[RPBE] NiPtSi2 (Pmn2_1): density of states within about 0.2 eV of the Fermi level = 0.291 states/eV per atom
[PBE] hexagonal CW, (11-20) surface, thickness t = 5.8 Å: density of states within about 0.2 eV of the Fermi level = 0.593 states/eV per atom
[LDA] Co2Ni (P-3m1), (0001) surface, 18.0 Å film: density of states within about 0.2 eV of the Fermi level = 1.097 states/eV per atom, spin polarisation near the Fermi level = -71.22 %, largest spin moment on one atom = 1.771 μB
[LDA] MnV (Pm-3m): density of states within about 0.2 eV of the Fermi level = 0.361 states/eV per atom, mean Fermi velocity = 5.326 10⁵ m/s